Calculated properties

1. CO on Mo(110) in the presence of 12.5 nm⁻² of preadsorbed CO, 1.12 nm² cell: RPBE//rev-vdW-DF2 (remark: the same calculation in rev-vdW-DF2 missed its lab check on clean surfaces) chemisorption or physisorption energy (negative if bound) 0.04 eV, coverage-induced change in adsorption energy from the clean surface (positive if weaker) 1.49 eV
2. AlMe2(OiPr) adsorbed on bare anatase TiO2(101), coverage 0.86 per nm², intact: r²SCAN+rVV10 (remark: not checked against measurements; counts from the monomer, though the vapour can be largely dimers) E_slab+ads − E_slab − E_ads,free -2.68 eV
3. pyridine adsorbed on hydroxylated rutile SnO2(110), with 4.7 terminal OH and 4.7 bridging OH per nm², coverage 0.78 per nm², intact: HSE06-D3//r²SCAN+rVV10 (remark: not checked against measurements; depends on the slab's thickness) E_slab+ads − E_slab − E_ads,free -0.78 eV
4. atomic O adsorbed on bare monoclinic HfO2(001), coverage 0.95 per nm²: rev-vdW-DF2//r²SCAN+rVV10 (remark: not checked against measurements; the surface is metastable, as it has a lower form) E_slab+ads − E_slab − E_ads,free -3.22 eV, adsorption energy E_ads, with ½ E(O2) as the adsorbate reference -0.14 eV
5. W(CO)6 on an initially clean (110) surface of NiAl, coverage 1.08 per nm², intact: vdW-DF2 (remark: the same calculation in r2SCAN+rVV10 missed its lab check; at best metastable, as a reacted form is lower in r2SCAN+rVV10) E_slab+ads − E_slab − E_ads,free 0.82 eV
6. benzotriazole adsorbed on bare β-Mo2N(001), coverage 0.69 per nm², intact: r²SCAN+rVV10 (remark: this method missed its lab check; the surface is metastable, as it has a lower form) E_slab+ads − E_slab − E_ads,free -3.20 eV
7. methanol on the bare GaAs(110) surface, coverage 0.74 per nm², intact: r²SCAN+rVV10 (remark: this method missed its lab check) E_slab+ads − E_slab − E_ads,free -1.04 eV
8. atomic H adsorbed on bare α-Al2O3(1-102), coverage 0.82 per nm²: ωB97M-V//r²SCAN+rVV10 (remark: not checked against measurements) E_slab+ads − E_slab − E_ads,free -0.53 eV, adsorption energy E_ads, with ½ E(H2) as the adsorbate reference 1.82 eV
9. SiH4 adsorbed on amorphous SiO2 with 4.1 F per nm², coverage 0.69 per nm², intact: ωB97M-V//r²SCAN+rVV10 (remark: not checked against measurements; one small patch, and a learned potential made the glass; the surface is metastable, as it has a lower form) E_slab+ads − E_slab − E_ads,free -0.31 eV
10. CoCp(CO)2 adsorbed on Ru(0001), with a full layer of H in fcc hollows, coverage 0.99 per nm², intact: rev-vdW-DF2 (remark: not checked against measurements) E_slab+ads − E_slab − E_ads,free -0.53 eV
11. Cl adatom on the Ir(111) surface with an initial Cl areal density of 7.8 nm⁻², 1.03 nm² cell: rev-vdW-DF2 (remark: this method missed its lab check on clean surfaces; the search may have missed a lower arrangement of the layer) chemisorption or physisorption energy (negative if bound) -2.33 eV, coverage-induced change in adsorption energy from the clean surface (positive if weaker) 0.90 eV
12. octafluorocyclobutane adsorbed on bare β-Ga2O3(010), coverage 0.73 per nm², intact: RPBE-D3//r²SCAN+rVV10 (remark: not checked against measurements; the surface is metastable, as it has a lower form) E_slab+ads − E_slab − E_ads,free -0.20 eV